Calculated properties

According to r²SCAN+rVV10, the reaction triazole → C2H2N3* + H* (by N-H scission, opening one of the surface's Si-O bonds; triazole = 1,2,4-triazole) on SiOCH model surface of methylated a-SiO2 (2.8 Si-CH3/nm², 1.4 OH/nm²) (lateral cell area: 1.45 nm²) (remark: one patch of a glass that a learned potential made; the slab may have a lower form) has a d_TS(H–O) of the bond formed in the reaction of 1.24 angstrom, a d_TS(N–Si) of the bond formed in the reaction of 1.91 angstrom, a d_TS(N–H) of the bond cleaved in the reaction of 1.21 angstrom, a d_TS(O–Si) of the bond cleaved in the reaction of 2.08 angstrom and a lower limit of the transition-state imaginary frequency of 615 cm^-1.